{"formula": "Cd₅MgSe₄Te₂", "sg": "P3m1, #156", "xc": "r2SCAN", "lowest Γ-point phonon frequency excluding acoustic modes (imaginary reported as negative) [cm-1]": 20.34, "κl,avg (300 K) [W m⁻¹ K⁻¹]": 3.547, "κL perpendicular to c at 300 K [W m⁻¹ K⁻¹]": 4.070, "κl,avg (300 K, no isotope scattering) [W m⁻¹ K⁻¹]": 3.611}
{"formula": "B19 TiAu", "sg": "Pmma, #51", "case": "+0.5% isotropic strain within the (001) plane", "xc": "rVV10", "magnetic moment per atom [μB per atom]": 0.5}
{"formula": "LaCuSnS₃", "sg": "P2₁/m, #11", "xc": "PBEsol", "crystallographic density Dx [g/cm3]": 5.071, "average nearest-neighbor distance [Å]": 2.466, "lattice constant a [Å]": 4.035, "b-axis length [Å]": 10.78, "c-axis length [Å]": 6.597, "angle β between the conventional lattice vectors a and c [deg]": 107.7}
{"formula": "Ge₃SiC₄", "sg": "Pm, #6", "xc": "SOGGA", "cell volume per atom [A^3/atom]": 12}